Computed values

Sb2Te2S [R-3m, #166] by r2SCAN+rVV10 -> crystallographic density D_x 5.85 g/cm³, E_hull (compound itself excluded from the hull) 5 meV per atom, cohesion energy 2.90 eV/atom